Calculated properties

[MACE-MPA-0 (machine-learned potential)] Ca3Ag7Zn2 in R-3m: formation energy per atom = -0.25 eV/atom
[r2SCAN+D4] In5N2P3 in Cm (remark: doubtful: it includes the strain energy of another functional's geometry): formation energy per atom = -0.18 eV/atom
[HSE06] Cu2GeS2Se in Imm2 (remark: doubtful: it includes the strain energy of another functional's geometry): formation energy per atom = -0.42 eV/atom
[r²SCAN] TaSn3S4Se4 in Pm (remark: doubtful: it includes the strain energy of another functional's geometry): formation energy per atom = -0.59 eV/atom
[MACE-MPA-0 (machine-learned potential)] HfZrIrW3 in R3m: formation energy per atom = -0.33 eV/atom
[GGA-PBEsol] Co2AgAl in P3m1: formation energy per atom = 0.09 eV/atom
[rVV10] U2CoPtSn in Pmc21 (remark: doubtful): formation energy per atom = -0.45 eV/atom
[GGA-PBEsol] BaAg2SnTeS2Se in P1: formation energy per atom = -0.68 eV/atom
[LDA] Y4ZnGa3 in Imm2 (remark: doubtful: it includes the strain energy of another functional's geometry): formation energy per atom = -0.60 eV/atom
[TM] YIrGe in Pnma (remark: doubtful: it includes the strain energy of another functional's geometry): formation energy per atom = -0.98 eV/atom
[r2SCAN+SOC] Ca6PdAu5 in Cmmm (remark: doubtful: it includes the strain energy of another functional's geometry): formation energy per atom = -0.80 eV/atom
[PET-OMat-S+D3(BJ) (machine-learned potential)] Sb6SeTe8 in C2/m, 2D form, 1-layer slab: formation energy per atom = -0.07 eV/atom
[r²SCAN] Li6Ce2Bi3As in Cm (remark: doubtful: it includes the strain energy of another functional's geometry): formation energy per atom = -0.83 eV/atom
[r²SCAN] Mg5ZrTa3 in Imm2: formation energy per atom = 0.14 eV/atom
[GGA-PBEsol] GdCo2B2 in I4/mmm: formation energy per atom = -0.60 eV/atom
[SevenNet-l3i5 (machine-learned potential)] SrAuP in Cmc21: formation energy per atom = -0.83 eV/atom
[LDA] TiW2NbO8 in Cmm2 (remark: doubtful: it includes the strain energy of another functional's geometry): formation energy per atom = -2.80 eV/atom
[HSE06] Cu8Se in I4/mmm (remark: doubtful: it includes the strain energy of another functional's geometry): formation energy per atom = 0.01 eV/atom
[N12] Hf3Zn3N in Fd-3m (remark: doubtful: it includes the strain energy of another functional's geometry): formation energy per atom = -0.70 eV/atom
[TM] Yb2CoNi3Si4 in C222 (remark: doubtful: it includes the strain energy of another functional's geometry): formation energy per atom = -0.77 eV/atom
[r²SCAN] Ag3Hg2In3Se8 in P-4: formation energy per atom = -0.46 eV/atom
[BEEF-vdW] Co6Al5Ge in Cmmm (remark: doubtful: it includes the strain energy of another functional's geometry): formation energy per atom = -0.51 eV/atom
[r²SCAN] Zr2PS2 in R-3m, 2D form, 1-layer slab (remark: doubtful: it includes the strain energy of another functional's geometry): formation energy per atom = -1.68 eV/atom
[MACE-MPA-0 (machine-learned potential)] Mo2Co3NiSi6 in Pm: formation energy per atom = -0.29 eV/atom